Computed values

1. In2BSb3 (P-3m1), under biaxial strain of +2% in the (11-20) plane: PET-OMAD-S (machine-learned potential) energy relative to the unstrained cell 4.228 meV/atom, mean in-plane stress, positive in tension 1.433 GPa
2. B2AsSb (P3m1), -1.6% biaxial strain in the (0001) plane: PBE energy relative to the unstrained cell 8.368 meV/atom, mean in-plane stress, positive in tension -5.156 GPa
3. 3C-silicon carbide (F-43m), under biaxial strain of -0.5% in the (111) plane: LDA energy relative to the unstrained cell 0.994 meV/atom, mean in-plane stress, positive in tension -3.124 GPa
4. GeSi3C3Sn (Pmm2), uniaxially strained by +3% along [100], zero transverse strain: PET-MAD-S 1.6 (machine-learned potential) energy relative to the unstrained cell 11.31 meV/atom, uniaxial stress, positive in tension 8.482 GPa
5. Mn2Sr3Ba3N6 (P-6), under biaxial strain of +4.5% in the (0001) plane: PET-OMat-S (machine-learned potential) energy relative to the unstrained cell 4.321 meV/atom, mean in-plane stress, positive in tension 0.516 GPa
6. Ti2CaSrO6 (Cmmm), under biaxial strain of -2% in the (001) plane: RPBE+U energy relative to the unstrained cell 8.460 meV/atom, mean in-plane stress, positive in tension -5.649 GPa
7. hexagonal lanthanum oxysulfide, uniaxially strained by +2.4% along [0001], zero transverse strain: MACE-MPA-0 (machine-learned potential) energy relative to the unstrained cell 5.914 meV/atom, uniaxial stress, positive in tension 3.932 GPa
8. LaRbS2 (R-3m), (0001) in-plane biaxial strain of +2%, no out-of-plane cell relaxation: PET-OMat-S (machine-learned potential) energy relative to the unstrained cell 7.209 meV/atom, mean in-plane stress, positive in tension 1.786 GPa
9. CdZnSeTe (R3m), +2.4% biaxial strain in the (10-10) plane, other dimensions held: LDA energy relative to the unstrained cell 11.62 meV/atom, mean in-plane stress, positive in tension 2.728 GPa
10. In3NPAs (Cm), uniaxial strain ε = +0.8% along [001]: PBE energy relative to the unstrained cell 0.228 meV/atom, uniaxial stress, positive in tension 0.419 GPa
11. Mg2GeSiN4 (Pc), uniaxial strain ε = -1% along [100]: PET-OMAD-S (machine-learned potential) energy relative to the unstrained cell 0.842 meV/atom, uniaxial stress, positive in tension -2.395 GPa
12. Fe5Co3 (Im-3m), +1.6% biaxial strain in the (001) plane: SevenNet-l3i5 (machine-learned potential) energy relative to the unstrained cell 0.922 meV/atom, mean in-plane stress, positive in tension 0.950 GPa
13. HfWO5 (Pm), -3% biaxial strain in the (010) plane, other dimensions held: PET-OMat-S (machine-learned potential) energy relative to the unstrained cell 33.72 meV/atom, mean in-plane stress, positive in tension -12.82 GPa
14. Sn2Ge3SiN8 (Cm), uniaxial strain ε = -2.4% along [001]: PBEsol energy relative to the unstrained cell 7.412 meV/atom, uniaxial stress, positive in tension -9.130 GPa
15. Sn2MgO5 (Cmcm), uniaxial strain ε = -1% along [010]: PBEsol energy relative to the unstrained cell 0.851 meV/atom, uniaxial stress, positive in tension -2.007 GPa
16. Ga2InYO6 (P-3m1), under biaxial strain of +3% in the (0001) plane: PET-OMAD-S (machine-learned potential) energy relative to the unstrained cell 14.01 meV/atom, mean in-plane stress, positive in tension 5.906 GPa